First-principles data

formula & symmetry & system & theory & remark & result \\
\hline
B-Ta$_{2}$O$_{5}$ & - & argon interstitial (Ar$_{\mathrm{i}}$) & r²SCAN & - & distance from the Ar atom to its nearest neighbour, O (charge 0) 2.33 Å \\
rhombohedral BaTiO$_{3}$ & - & argon interstitial (Ar$_{\mathrm{i}}$) & DD-RSH-CAM & the guest may have taken a host atom's site & distance from the Ar atom to its nearest neighbour, O (charge +3) 2.38 Å; distance from the Ar atom to its nearest neighbour, O (charge +2) 2.33 Å; distance from the Ar atom to its nearest neighbour, Ti (charge 0) 2.46 Å \\
beta-Ga2O3 & C2/m & interstitial Ar & DD-RSH-CAM & the guest may have taken a host atom's site & distance from the Ar atom to its nearest neighbour, O (charge +2) 2.59 Å \\
hexagonal La$_{2}$O$_{3}$ & P$\bar{3}$m1 & argon interstitial (Ar$_{\mathrm{i}}$) & DD-RSH-CAM & the guest may have taken a host atom's site & distance from the Ar atom to its nearest neighbour, O (charge +2) 2.55 Å \\